Crystal  Symmetry  Functional  Remark  E_f [eV per atom]  measured
trigonal Cs2LaAgI6  P-3m1, no. 164  optB88-vdW  -  -1.66  -
In3Al2N3P2  Cm  r2SCAN  -  -0.45  -
monoclinic ordered In0.2Ga0.8Sb0.2P0.8  Cm, no. 8  HSE06  -  -0.39  -
cubic RuCu3  Pm-3m, no. 221  LDA  -  0.31  -
monoclinic TiNbMoN3  Cm, no. 8  PBEsol  -  -1.28  -
rhombohedral MgY2SiO6  R-3, no. 148  rev-vdW-DF2  doubtful: it includes the strain energy of another functional's geometry  -3.40  -
triclinic Cd2MgZn3Te6  P1, no. 1  PBEsol  -  -0.46  -
Ga4NP2Sb  R3m  SevenNet-l3i5 (machine-learned potential)  -  -0.12  -
defect chalcopyrite ZnGa2Se4  -  PET-OMAD-S (machine-learned potential)  -  -0.62  -
orthorhombic Zr3In  Pmmm, no. 47  r²SCAN-L  -  -0.19  -
CdZn3S3Se  Pmm2  PBEsol+D3(BJ)-ATM  -  -0.75  -
tetragonal IrCu4Al5  P4/m, no. 83  PBEsol  -  -0.36  -
rhombohedral ordered In0.4Ga0.2Al0.4N  R3m, no. 160  r²SCAN+D3(BJ)-ATM  -  -0.73  -
PtHg2Zn3  P4/mmm  HSE06  -  -0.16  -
orthorhombic Ta3AlC  Cmcm, no. 63  r2SCAN  -  -0.54  -
rhombohedral Pb3CdSTe3  R3m, no. 160  optB86b-vdW  doubtful: it includes the strain energy of another functional's geometry  -0.43  -
K2NiF4-type Ca2SiO4  I4/mmm  r2SCAN  -  -3.21  Ca2SiO4 (β, P21/c): formation enthalpy = -551.5 kcal/mol (298 K)
monoclinic VAg4  C2/m, no. 12  PBEsol  -  0.24  -
InSn2  Fmmm  PBEsol  -  0.00  -
orthorhombic K2VI3F  Immm, no. 71  r2SCAN  -  -1.81  -
orthorhombic TiW2C2  Immm, no. 71  LDA  -  -0.38  -
tetragonal PoAlGaO4  I-4m2, no. 119  r2SCAN  -  -1.88  -
PbSnTeSe  P21/m  r2SCAN  -  -0.46  -
trigonal Pd2Mg3  P-3m1, no. 164  RPA@r²SCAN  -  -0.55  -
triclinic ordered ZrTa0.5Nb2.5O6  P1, no. 1  SevenNet-0 (machine-learned potential)  -  -2.60  -
orthorhombic NbMo5  Cmmm, no. 65  HSE06  -  -0.06  -
orthorhombic Cu5Ge  Cmmm, no. 65  PBEsol  -  -0.02  -
AlScIn2N4  Cmmm  RPA@r²SCAN  -  -0.68  -
Sc4YN5  Immm  LDA  -  -2.24  -
Y4NS3  Cmmm  r2SCAN  -  -2.18  -
Sc2SbSe  P-6m2  PET-MAD-S 1.6 (machine-learned potential)  -  -1.45  -
orthorhombic Sn2CN4  Aea2, no. 41  r2SCAN  -  0.25  -